r2SCAN+rVV10 gives IrCoK₂S₄ [P2/m] a formation energy of -0.8 eV per atom. DFT-PBE gives lanthanum ditelluride [I4/mmm] a formation energy of -1.2 eV per atom. r2SCAN+rVV10 predicts that silver tetrachloropalladate [Cmce] has a formation energy of -0.7 eV per atom. DFT-PBE predicts that CdPt₂Cs [P6₃/mmc] has a formation energy of -0.2 eV per atom. r2SCAN+rVV10 predicts that MgGeTeO6 [P-31c] has a formation energy of -1.9 eV per atom. r2SCAN+rVV10 predicts that titanium monochloride [R-3m] has a formation energy of -1.5 eV per atom. r2SCAN+rVV10 gives ReTaO₆ [R-3] a formation energy of -2.3 eV per atom. r2SCAN+rVV10 predicts that Pd₃YH [Pm-3m] has a formation energy of -0.7 eV per atom.